formula, space group, case, functional, remark, result
hcp Ru, -, under uniaxial strain of +1.5% in the [11-20] direction, DFT (PBEsol), -, "density of states within about 0.2 eV of the Fermi level 0.797 states/eV per atom; mean Fermi velocity 6.527 10⁵ m/s; energy relative to the unstrained cell 4.728 meV/atom; uniaxial stress, positive in tension 7.656 GPa"
Sc3N, "R-3c, No. 167", -, DFT (r2SCAN), "doubtful: the average over energy may be far from the value at the Fermi level itself, and can even change the other way", density of states within about 0.2 eV of the Fermi level 1.168 states/eV per atom